Calculated properties

ωB97M-V/SMD//B3LYP-D4 gives aqueous-phase Si–Cl bond breaking by F⁻ attack on a Si(SiH3)3–Cl cluster representing silicon after halogen etching (4 further explicit waters, etchant at 1 mol/L, associative path) (remark: this method missed its lab check) a reactant complex (RC) electronic energy relative to infinitely separated reactants of -36.7 kJ mol⁻¹, an electronic energy of the adduct intermediate relative to the separated reactants of -95.3 kJ mol⁻¹ and an electronic energy of the product complex relative to the isolated reactants of -98.3 kJ mol⁻¹.
HSE06 ΔSCF on r²SCAN+rVV10 geometries predicts that a C atom (in C3H8N; bonded to 3 H and C) of the adsorbed product of the step Hf(NEtMe)4 → Hf(NEtMe)3* + NEtMe* on bare Si(100) in the p(2×2) buckled-dimer reconstruction (coverage 0.85 per nm²) (remark: its lab check passed, but had no case like this; the product may have lower forms) has a C 1s core-level binding energy (CLBE, from the surface's pre-adsorption vacuum level, aligned to one measured peak) of 289.84 eV.